Calculated properties

Calculations on a bilayer with zirconium nitride chloride on top of gallium(II) sulfide with r2SCAN+rVV10 with HSE06 band edges yield a conduction band offset E_c(ZrNCl) − E_c(GaS) of -1.02 eV.
Calculations on a bilayer with WSSe on top of palladium diselenide with r2SCAN+rVV10 with HSE06 band edges yield a conduction band offset E_c(WSSe) − E_c(PdSe₂) of 0.357 eV.
With r2SCAN+rVV10 with HSE06 band edges, we obtain for GaGeTe on GaSe a conduction band offset E_c(GaGeTe) − E_c(GaSe) of -0.351 eV.
Calculations on a bilayer with platinum diselenide on top of molybdenum ditelluride with r2SCAN+rVV10 with HSE06 band edges yield a conduction band offset E_c(PtSe₂) − E_c(MoTe₂) of -0.271 eV.
Calculations on a bilayer with PtSeS on top of hafnium diselenide with r2SCAN+rVV10 with HSE06 band edges yield a conduction band offset E_c(PtSeS) − E_c(HfSe₂) of 0.168 eV.
With r2SCAN+rVV10 with HSE06 band edges, we obtain for Mo0.75W0.25Se2 on MoSe2 a conduction band offset E_c(Mo₀.₇₅W₀.₂₅Se₂) − E_c(MoSe₂) of 0.0836 eV.
Calculations on PtSeTe on MoSe2 with r2SCAN+rVV10 with HSE06 band edges yield a conduction band offset E_c(PtSeTe) − E_c(MoSe₂) of 0.0712 eV.
Calculations on a bilayer with tin diselenide on top of gallium(II) sulfide with r2SCAN+rVV10 with HSE06 band edges yield a conduction band offset E_c(SnSe₂) − E_c(GaS) of -1.53 eV.